First-principles data

Formula  Symmetry  Theory  Result
Ba3CaOs2O9  P-3m1, No. 164  HSE06 hybrid DFT  calculated Eg^dir 2.50 eV
LaY5S6  C2/m, No. 12  r2SCAN meta-GGA  interband contribution to ε2 at 0.5 eV 14; interband contribution to ε2 at 0.75 eV 4.8; interband contribution to ε2 at 1 eV 2.5; interband contribution to ε2 at 1.25 eV 1.9; interband contribution to ε2 at 1.5 eV 1.6; interband contribution to ε2 at 2 eV 1.6